Computed values

Q: What does r2SCAN give for tetragonal Zn3Be3Se4S2 in I-42d?
A: The D_calc is 4.45 g/cm³, the ΔE vs. competing phases is 47 meV per atom and the cohesive energy is 3.60 eV atom⁻¹.